{"compound": "ZnBeTe2", "space_group": "P-4m2", "system": "under uniaxial strain of +1.5% in the [001] direction", "method": "DFT-PBEsol", "low-frequency dielectric constant": 10.1}
{"compound": "PdSc2Mg2", "space_group": "I4/mmm", "method": "DFT-r2SCAN", "lowest zone-center optical phonon frequency (negative if imaginary) [cm-1]": 96.45}
{"compound": "Hf2BSe", "space_group": "P63/mmc", "system": "on the lattice of Hf2CSe", "method": "DFT-HSE06", "calculated E_gap [eV]": 0.00}
{"compound": "Ga3InP2Sb2", "space_group": "P-4m2", "method": "PET-OMAD-S (machine-learned potential)", "volume per atom [Å^3/atom]": 25.3}
{"compound": "33R-carborundum", "system": "(11-20) biaxial strain, ε = -0.5%", "method": "DFT-PBEsol", "low-frequency dielectric constant": 10.6, "measured": "unstrained SiC (6H, P63mc): static permittivity 9.66"}
{"compound": "Si5CGe4", "space_group": "I-4m2", "system": "at 12 GPa", "method": "HSE12s", "calculated E_gap [eV]": 0.00}
{"compound": "beta-platinum diiodide", "space_group": "P21/c", "method": "DFT-r2SCAN", "lattice parameter along the a axis [Å]": 6.829, "unit-cell edge length b [Å]": 8.953, "lattice parameter c [Å]": 7.037, "density [g/cm³]": 7.122, "mean nearest-neighbour (NN) spacing [Å]": 2.611, "lattice parameter β (conventional cell) [deg]": 103.3, "measured": "density 7.65 g/cm³"}
{"compound": "In3Ru2Sc3", "space_group": "P-62m", "method": "DFT-PBEsol", "electrical resistivity at 300 K [μΩ·cm]": 40.1}
{"compound": "LiKS", "space_group": "P-6m2", "method": "QSGW", "calculated min. direct gap [eV]": 5.180}
{"compound": "Ga4AlSb4As", "space_group": "I-4m2", "method": "HISS+SOC", "calculated E_gap [eV]": 0.99}
{"compound": "CaAs2", "space_group": "C2/m", "method": "rVV10", "remark": "doubtful: it includes the strain energy of another functional's geometry", "total-energy difference E − E_P21/m [meV per atom]": 102.3}
{"compound": "ZnPt2Fe", "space_group": "P4/mmm", "method": "DFT-HSE06", "remark": "without LO-TO splitting", "highest-frequency Γ mode without LO–TO splitting [cm-1]": 242}